First-principles data

RPBE gives Cu at the Σ11 (332)[1-10] symmetric tilt grain boundary in bcc Mo (solute concentration at the boundary of 1 atom/0.93 nm²) (remark: the same calculation in r2SCAN missed its lab check) an energy change on moving the solute from a substitutional site in bulk Mo to the most stable segregation site of -0.89 eV.